First-principles data

crystal; symmetry; method; result
CuCd2InSe4; I-42m; Boltzmann equation in r2SCAN; "off-diagonal fraction κOD/κL at 300 K (BTE, r2SCAN) 2.18 %; ratio of largest to smallest principal lattice thermal conductivity at 300 K from the phonon Boltzmann equation at the r²SCAN level 1.02; minimum over directions of the lattice thermal conductivity κl at 300 K from r2SCAN Boltzmann transport 5.92 W m⁻¹ K⁻¹; mean phonon Γ/ω at 300 K (r2SCAN BTE) 3.60 %; orientation-averaged phonon thermal conductivity at 300 K from r²SCAN Boltzmann transport calculations 5.99 W m⁻¹ K⁻¹; r2SCAN orientationally averaged lattice thermal conductivity κ_lat for 20 nm grains at 300 K 1.28 W m⁻¹ K⁻¹"
Sr2TmTaO6; P2_1/c; Boltzmann equation in r2SCAN; "off-diagonal fraction κOD/κL at 300 K (BTE, r2SCAN) 14.47 %; κL,max/κL,min (r2SCAN, 300 K) 1.05; minimum over directions of the r2SCAN lattice thermal conductivity (LTC) at 300 K 3.36 W m⁻¹ K⁻¹; r2SCAN average phonon linewidth-to-frequency ratio at 300 K 2.9 %; orientation-averaged phonon thermal conductivity at 300 K from r²SCAN Boltzmann transport calculations 3.42 W m⁻¹ K⁻¹"
Ba3As2P; P-62m; Boltzmann equation in r2SCAN+rVV10; "off-diagonal fraction κOD/κL at 300 K (BTE, r2SCAN) 4.74 %; ratio of largest to smallest principal lattice thermal conductivity at 300 K from the phonon Boltzmann equation at the r²SCAN level 1.01; minimum over directions of the lattice thermal conductivity κl at 300 K from r2SCAN Boltzmann transport 2.57 W m⁻¹ K⁻¹; mean phonon Γ/ω at 300 K (r2SCAN BTE) 2.13 %; orientation-averaged phonon thermal conductivity at 300 K from r²SCAN Boltzmann transport calculations 2.58 W m⁻¹ K⁻¹"
Ga4Bi3As; P-43m; Boltzmann equation in r2SCAN+rVV10; "off-diagonal fraction κOD/κL at 300 K (BTE, r2SCAN) 1.00 %; mean phonon Γ/ω at 300 K (r2SCAN BTE) 0.70 %"
MgCdTeS; R3m; Boltzmann equation in r2SCAN+rVV10; "off-diagonal fraction κOD/κL at 300 K (BTE, r2SCAN) 1.00 %; ratio of largest to smallest principal lattice thermal conductivity at 300 K from the phonon Boltzmann equation at the r²SCAN level 1.50; minimum over directions of the lattice thermal conductivity κl at 300 K from r2SCAN Boltzmann transport 5.22 W m⁻¹ K⁻¹; mean phonon Γ/ω at 300 K (r2SCAN BTE) 1.40 %; average lattice thermal conductivity at 300 K (r2SCAN+rVV10) 6.97 W m⁻¹ K⁻¹"
La4Rh2Br3; P-3m1; Boltzmann equation in r2SCAN+D4; "off-diagonal fraction κOD/κL at 300 K (BTE, r2SCAN) 4.16 %; average frequency-normalised phonon broadening at 300 K from r2SCAN including dispersion interactions 2.0 %"
CdAlSbSe; R3m; Boltzmann equation in r2SCAN+rVV10; "off-diagonal fraction κOD/κL at 300 K (BTE, r2SCAN) 1.00 %; ratio of largest to smallest principal lattice thermal conductivity at 300 K from the phonon Boltzmann equation at the r²SCAN level 1.21; minimum over directions of the lattice thermal conductivity κl at 300 K from r2SCAN Boltzmann transport 7.72 W m⁻¹ K⁻¹; mean phonon Γ/ω at 300 K (r2SCAN BTE) 1.10 %; orientation-averaged phonon thermal conductivity at 300 K from r²SCAN Boltzmann transport calculations 8.82 W m⁻¹ K⁻¹"
Ca2P2Se6; P2_1/c; Boltzmann equation in r2SCAN+rVV10; "off-diagonal fraction κOD/κL at 300 K (BTE, r2SCAN) 14.25 %; ratio of largest to smallest principal lattice thermal conductivity at 300 K from the phonon Boltzmann equation at the r²SCAN level 1.25; minimum over directions of the lattice thermal conductivity κl at 300 K from r2SCAN Boltzmann transport 0.99 W m⁻¹ K⁻¹; mean phonon Γ/ω at 300 K (r2SCAN BTE) 2.52 %; orientation-averaged phonon thermal conductivity at 300 K from r²SCAN Boltzmann transport calculations 1.15 W m⁻¹ K⁻¹"